Within DFT-PBEsol, TiN is found to have a bulk modulus of 301 GPa. When it is measured, the bulk modulus is 277 GPa. Within DFT-r2SCAN, Nb₂O₅ in #55 is found to have a formation energy of -2.80 eV per atom. Experimentally, Nb2O5 (phase not stated) has a formation enthalpy of -1905 kJ/mol (298 K). Within vdW-DF-cx, NbFe₆Sn₆ in #191 (remark: doubtful: it includes the strain energy of another functional's geometry) is found to have a formation energy of 0.05 eV per atom. Within optB88-vdW, alpha-Bi₂SeO₅ (+1.5% [001] uniaxial strain, lateral dimensions fixed) is found to have a hole mass (harmonic mean over directions) of 1.768 m_e. Within GFN1-xTB (tight binding), Ga5Al3P4As4 in Cm is found to have a volume of 22.5 Å³ per atom. Within DFT-PBE, Mn2Zn3Ga2 in Pnma is found to have a largest spin moment on one atom of 2.920 μB. GaAlNAs in #8 (ordered Cm structure with 50% unlike-atom pairs) was studied in DFT-PBEsol, where its volume equals 16.0 Å³ per atom. Within MACE-MPA-0 (machine-learned potential), Sr₂ZrPbO₆ in #225 is found to have a bulk modulus of 138 GPa.